formula; symmetry; system; functional; remark; volume [Å³/atom]
ErCoIr4; Cmmm; at 10 GPa; PBEsol; -; 15.4
MgZnInAl2; I4mm; -; PET-OMAD-S (machine-learned potential); -; 19.9
AgInSn intermetallic; F-43m, cubic; -; PBEsol; -; 25.1
C18H14O2Se2; P-1; -1.5% biaxial strain in the (010) plane; rVV10; -; 10.4
Ba2VO3H; Immm; at 3 GPa; PBEsol; doubtful: it relaxed to a cell whose proportions differ from the given one's by over 8%; 14.0
InGaP2; Pmm2; -; PET-OMat-S (machine-learned potential); -; 19.3
Ni3Ga intermetallic; I4/mmm, tetragonal; -; CHGNet 0.3.0 (machine-learned potential); doubtful: it relaxed to a cell whose proportions differ from the given one's by over 8%; 11.4
Ti4SnS10; C2/m; +1.2% biaxial strain in the (001) plane; rev-vdW-DF2; -; 20.2
ZnIn2O4; Cmcm; -; PBEsol; -; 11.7
Mn2Fe3Ni5 intermetallic; P4/mmm, tetragonal; -; MACE-MPA-0 (machine-learned potential); -; 11.5
Ti2CoAl4 intermetallic; Cm, monoclinic; -; HSE12s; -; 14.8
FeCo3Pd; P-1; +1% uniaxial strain along [010]; EAM (force field); -; 12.1